Computed values

| Compound | System | Theory | Remark | Result |
|---|---|---|---|---|
| amorphous MoO3, OH coverage 4.1 nm⁻² (native MoOx model) | reaction Hf(NMe2)4 → Hf(NMe2)3* + NMe2* (Hf(NMe2)4 = tetrakis(dimethylamido)hafnium) at a full inhibitor layer of acetic acid (bound by AcOH + OH* → C2H3O2* + H2O; 4.1 per nm²), 1.46 nm² cell, gas at 10 Pa | transition-state theory on rev-vdW-DF2//r2SCAN+rVV10 | not checked against measurements; a lower path may exist; from a constrained structure, not a true saddle; includes a rearrangement of the surface; one patch of a glass that a learned potential made; other bonds change too; the reference layer relaxed to a lower form; with estimated vibrations | base-10 logarithm of the unimolecular rate constant from the adsorbed state in s⁻¹ at 250 °C 8.0 |
| amorphous TiO2 with 4.1 OH per nm² | reaction O-[C4H12NSi]* + Hf(NMe2)4 → O-Hf(NMe2)3* + [C4H12NSi]NMe2* (Hf(NMe2)4 = tetrakis(dimethylamido)hafnium) at a full inhibitor layer of bis(dimethylamino)dimethylsilane (bound by SiMe2(NMe2)2 + H* → SiC4H12N* + C2H7N; 2.0 per nm²), less one molecule per cell,, 1.46 nm² cell, gas at 10 Pa | transition-state theory on optB88-vdW//r2SCAN+rVV10 | not checked against measurements; from a constrained structure, not a true saddle; one patch of a glass that a learned potential made; the true top may be higher; with estimated vibrations | base-10 logarithm of the unimolecular rate constant from the adsorbed state in s⁻¹ at 250 °C -4.1 |
| Cu2O(100) with 5.6 bridging OH per nm² (a model of copper's native oxide) | reaction CoCp2 → Co(C5H5)* + C5H5* (CoCp2 = bis(cyclopentadienyl)cobalt), 1.43 nm² cell, gas at 10 Pa | transition-state theory on rev-vdW-DF2//r2SCAN+rVV10 | this method missed its lab check on sticking probabilities; a higher saddle may lie on the way; a lower path may exist; a spin crossing wasn't calculated; its electronic state is in doubt; with estimated vibrations | base-10 logarithm of the unimolecular rate constant from the adsorbed state in s⁻¹ at 250 °C -10.2 |
| amorphous SiO2 with 4.1 OH/nm² | reaction Ru(tmm)(CO)3 → Ru(tmm)(CO)2* + CO (Ru(tmm)(CO)3 = tricarbonyl(trimethylenemethane)ruthenium) at a full inhibitor layer of acetic acid (bound by AcOH + OH* → C2H3O2* + H2O; 3.4 per nm²), less one molecule per cell,, 1.45 nm² cell, gas at 10 Pa | transition-state theory on ωB97M-V//r2SCAN+rVV10 | not checked against measurements; one patch of a glass that a learned potential made; the slab has a lower form; with estimated vibrations | base-10 logarithm of the unimolecular rate constant from the adsorbed state in s⁻¹ at 250 °C -3.7 |
| clean Mo(110) | reaction Mo(NMe2)4 → Mo(NMe2)3* + NMe2* (Mo(NMe2)4 = tetrakis(dimethylamido)molybdenum) at a full inhibitor layer of aniline (bound by aniline → C6H6N* + ½ H2; 2.6 per nm²), 1.54 nm² cell, gas at 10 Pa | transition-state theory on optB88-vdW//r2SCAN+rVV10 | not checked against measurements; a structure isn't fully relaxed; from a constrained structure, not a true saddle; with estimated vibrations | base-10 logarithm of the unimolecular rate constant from the adsorbed state in s⁻¹ at 250 °C -30.4 |
| clean W(110) | reaction HfCp(NMe2)3 → Hf(C5H5)(NMe2)2* + NMe2* (HfCp(NMe2)3 = (cyclopentadienyl)tris(dimethylamido)hafnium) at a full inhibitor layer of C6H6 (bound by C6H6 → C6H5* + ½ H2; 2.7 per nm²), 1.48 nm² cell, gas at 10 Pa | transition-state theory on rev-vdW-DF2//r2SCAN+rVV10 | not checked against measurements; from a constrained structure, not a true saddle; the inhibitors move aside, over an unknown barrier; with estimated vibrations | base-10 logarithm of the unimolecular rate constant from the adsorbed state in s⁻¹ at 250 °C -20.3 |
| amorphous HfO2 with 6.7 OH per nm² | reaction O-H* + Hf(MeCp)2Me(OMe) → O-Hf(MeCp)2(OMe)* + CH4 (Hf(MeCp)2Me(OMe) = methoxo(methyl)bis(methylcyclopentadienyl)hafnium) at a full inhibitor layer of bis(dimethylamino)dimethylsilane (bound by SiMe2(NMe2)2 + H* → SiC4H12N* + C2H7N; 1.7 per nm²), less one molecule per cell,, 1.19 nm² cell, gas at 10 Pa | transition-state theory on ωB97M-V//r2SCAN+rVV10 | not checked against measurements; a spectator ligand has slipped on or left its metal; one patch of a glass that a learned potential made; with estimated vibrations | base-10 logarithm of the unimolecular rate constant from the adsorbed state in s⁻¹ at 250 °C -7.6 |
| a-Si3N4 with 4.3 NH2/nm² and 4.3 NH/nm² | reaction N-[C2H6ClSi]* + MoO2Cl2 → N-MoOCl2(O[C2H6ClSi])* at a full inhibitor layer of dichlorodimethylsilane (bound by SiMe2Cl2 + H* → SiC2H6Cl* + HCl; 2.6 per nm²), less one molecule per cell,, 1.16 nm² cell, gas at 10 Pa | transition-state theory on HSE06-D3(BJ)//r2SCAN+rVV10 | not checked against measurements; its edge-sharing tetrahedra may be unusually reactive; one patch of a glass that a learned potential made; the slab has a lower form; with estimated vibrations | base-10 logarithm of the unimolecular rate constant from the adsorbed state in s⁻¹ at 400 °C -8.5 |
| hydroxylated m-ZrO2(-111) with 4.5 bridging OH/nm² | reaction O-H* + RuCpEt(CO)2 → O-Ru(C5H5)(CO)2* + C2H6 (RuCpEt(CO)2 = dicarbonyl(cyclopentadienyl)(ethyl)ruthenium), 1.33 nm² cell, gas at 10 Pa | transition-state theory on rev-vdW-DF2//r2SCAN+rVV10 | this method missed its lab check on sticking probabilities; the saddle may be that of another motion; with estimated vibrations | base-10 logarithm of the unimolecular rate constant from the adsorbed state in s⁻¹ at 250 °C -1.7 |
| Cu(100), with half a layer of Cl in fourfold hollows (c(2×2)) | reaction H2 → H* + H* (on the surface's metal atoms), 1.01 nm² cell, gas at 10 Pa | transition-state theory on optB88-vdW//r2SCAN+rVV10 | r2SCAN+rVV10 missed its lab check on barriers; with estimated vibrations | base-10 logarithm of the unimolecular rate constant from the adsorbed state in s⁻¹ at 250 °C -7.4 |
| clean Pt(111) | reaction [C6H15O3Si]* + Hf(NMe2)4 → NMe2* + [C6H15O3Si]Hf(NMe2)3* (Hf(NMe2)4 = tetrakis(dimethylamido)hafnium) at a full inhibitor layer of trimethoxy(propyl)silane (bound by Si(nPr)(OMe)3 → SiC6H15O3* + ½ H2; 1.8 per nm²), 1.67 nm² cell, gas at 10 Pa | transition-state theory on rev-vdW-DF2//r2SCAN+rVV10 | not checked against measurements; an unconfirmed saddle; with estimated vibrations | base-10 logarithm of the unimolecular rate constant from the adsorbed state in s⁻¹ at 250 °C 0.9 |
| H-terminated Si(100)-(2×1), one H per surface dimer atom | reaction TiI4 → TiI3* + I* (opening one of the surface's Si-Si bonds), 1.18 nm² cell, gas at 10 Pa | transition-state theory on rev-vdW-DF2//r2SCAN+rVV10 | this method missed its lab check on sticking probabilities; with estimated vibrations | base-10 logarithm of the unimolecular rate constant from the adsorbed state in s⁻¹ at 250 °C -1.1 |
| dimerized (100) face of Si0.5Ge0.5 (2×1 reconstruction, every dimer atom singly H-terminated) | reaction Si-H* + SiHCl3 → Si-Cl* + SiH2Cl2, 1.22 nm² cell, gas at 10 Pa | transition-state theory on rev-vdW-DF2//r2SCAN+rVV10 | this method missed its lab check on sticking probabilities; one random arrangement of the alloy; with estimated vibrations | base-10 logarithm of the unimolecular rate constant from the adsorbed state in s⁻¹ at 250 °C -1.8 |
| amorphous Al2O3 with 7.2 OH/nm² | reaction O-H* + Hf(NMe2)4 → O-Hf(NMe2)3* + HNMe2 (Hf(NMe2)4 = tetrakis(dimethylamido)hafnium) at a full inhibitor layer of aniline (bound by aniline + OH* → C6H6N* + H2O; 4.5 per nm²), 1.11 nm² cell, gas at 10 Pa | transition-state theory on optB88-vdW//r2SCAN+rVV10 | not checked against measurements; from a constrained structure, not a true saddle; one patch of a glass that a learned potential made; the slab has a lower form; with estimated vibrations | base-10 logarithm of the unimolecular rate constant from the adsorbed state in s⁻¹ at 250 °C -90.4 |
| wurtzite CoO(0001) with 5.7 bridging OH per nm² (a model of native cobalt oxide) | reaction Ru(tmm)(CO)3 → C7H5O3Ru* + H* (by C-H scission; Ru(tmm)(CO)3 = tricarbonyl(trimethylenemethane)ruthenium) at a full inhibitor layer of acetic acid (bound by AcOH + OH* → C2H3O2* + H2O; 5.7 per nm²), 1.40 nm² cell, gas at 10 Pa | transition-state theory on optB88-vdW//r2SCAN+rVV10 | not checked against measurements; from a constrained structure, not a true saddle; this method nearly closes the oxide's gap; with estimated vibrations | base-10 logarithm of the unimolecular rate constant from the adsorbed state in s⁻¹ at 250 °C -18.3 |
| clean Ru(0001) | reaction [C5H14NSi]* + RuCp2 → C5H5* + [C5H14NSi]Ru(C5H5)* (RuCp2 = bis(cyclopentadienyl)ruthenium) at a full inhibitor layer of (dimethylamino)trimethylsilane (bound by SiMe3(NMe2) → SiC5H14N* + ½ H2; 1.9 per nm²), 1.57 nm² cell, gas at 10 Pa | transition-state theory on rev-vdW-DF2//r2SCAN+rVV10 | not checked against measurements; from a constrained structure, not a true saddle; with estimated vibrations | base-10 logarithm of the unimolecular rate constant from the adsorbed state in s⁻¹ at 250 °C -18.8 |
| amorphous Si2N2O with 1.7 NH2, 3.4 OH and 3.4 NH per nm² | reaction N-H* + Hf(NMe2)4 → N-Hf(NMe2)3* + HNMe2 (Hf(NMe2)4 = tetrakis(dimethylamido)hafnium), 1.18 nm² cell, gas at 10 Pa | transition-state theory on HSE06-D3(BJ)//r2SCAN+rVV10 | r2SCAN+rVV10 missed its lab check on sticking probabilities; crowded by its periodic images; its edge-sharing tetrahedra may be unusually reactive; one patch of a glass that a learned potential made; the adsorbed molecule has a nearly broken bond; the saddle may be that of another motion; the slab has a lower form; with estimated vibrations | base-10 logarithm of the unimolecular rate constant from the adsorbed state in s⁻¹ at 250 °C 6.9 |
| bare TiN(100) slab | reaction [C5H7O2]* + MoF6 → F* + [C5H7O2]MoF5* at a full inhibitor layer of acetylacetone (enol) (bound by Hacac → C5H7O2* + ½ H2; 3.4 per nm²), 1.78 nm² cell, gas at 10 Pa | transition-state theory on optB88-vdW//r2SCAN+rVV10 | not checked against measurements; each molecule is taken to wait as the bound ion; from a constrained structure, not a true saddle; its electronic state is in doubt; the adsorbed precursor is ionized, so this holds only at about one per cell; with estimated vibrations | base-10 logarithm of the unimolecular rate constant from the adsorbed state in s⁻¹ at 400 °C -11.9 |
| clean Co(0001) | reaction CoCp2 → Co(C5H5)* + C5H5* (CoCp2 = bis(cyclopentadienyl)cobalt) at a full inhibitor layer of acetylacetone (enol) (bound by Hacac → C5H7O2* + ½ H2; 2.7 per nm²), 1.47 nm² cell, gas at 10 Pa | transition-state theory on rev-vdW-DF2//r2SCAN+rVV10 | not checked against measurements; a structure isn't fully relaxed; a surface atom is drawn up, over an unknown barrier; from a constrained structure, not a true saddle; the inhibitors move aside, over an unknown barrier; with estimated vibrations | base-10 logarithm of the unimolecular rate constant from the adsorbed state in s⁻¹ at 250 °C -37.0 |
| clean TiSi2(001) with the C54 structure | reaction [C5H4N]* + Ru(tmm)(CO)3 → [C5H4N]Ru(tmm)(CO)2* + CO (Ru(tmm)(CO)3 = tricarbonyl(trimethylenemethane)ruthenium) at a full inhibitor layer of pyridine (bound by pyridine → C5H4N* + H*; 3.8 per nm²), less one molecule per cell,, 1.57 nm² cell, gas at 10 Pa | transition-state theory on optB88-vdW//r2SCAN+rVV10 | not checked against measurements; a structure isn't fully relaxed; an upper limit; from a constrained structure, not a true saddle; the slab has a lower form; the true top may be higher; with estimated vibrations | base-10 logarithm of the unimolecular rate constant from the adsorbed state in s⁻¹ at 250 °C -12.4 |
| amorphous Ta2O5 with 4.7 OH/nm² | reaction MoCl5 → MoCl4* + Cl* at a full inhibitor layer of (dimethylamino)trimethylsilane (bound by SiMe3(NMe2) + H* → SiC3H9* + C2H7N; 3.9 per nm²), 1.27 nm² cell, gas at 10 Pa | transition-state theory on rev-vdW-DF2//r2SCAN+rVV10 | not checked against measurements; from a constrained structure, not a true saddle; includes a rearrangement of the surface; one patch of a glass that a learned potential made; the slab has a lower form; with estimated vibrations | base-10 logarithm of the unimolecular rate constant from the adsorbed state in s⁻¹ at 400 °C -12.7 |